Computed values

alpha-Al2O3 (R-3c), Mg on Al's site next to a vacancy of Al, charge -1, spin 1/2, about C1 symmetry, nucleus: Al with 6 O at 1.82 to 2.03 Å, 1.86 Å from the atom with the most spin; HSE06 (remark: the ground state is unsure; the isotropic part lacks core polarization); isotropic hyperfine parameter a for ²⁷Al: -18.8 MHz; axial part b of the aluminum-27 hyperfine interaction (A∥ = A_iso + 2b): 1.31 MHz